DFT results

crystal & space group & theory & volume [Å³/atom] \\
\hline
Ga$_{2}$PtRh & P2$_{1}$ & DFT (r2SCAN) & 14.5 \\
Sn3O4 & Pccn & DFT (r2SCAN) & 17.7 \\